DFT results

With r2SCAN, we obtain for LiBaHf₂F₁₁ (space group I4/m) a calculated SOC-corrected minimum direct gap of 7.42 eV.

With r2SCAN, we obtain for NbMoMn4 (space group F-43m) a formation energy of 0.06 eV per atom.